Simulation summary

crystal & space group & theory & DOS within ~0.2 eV of EF [states/eV per atom] & average band velocity magnitude at EF [10⁵ m/s] & ΔE relative to C2/m [meV atom⁻¹] \\
\hline
PbAs & P63/mmc, hexagonal & optPBE-vdW & 0.533 & 5.684 & 53.84 \\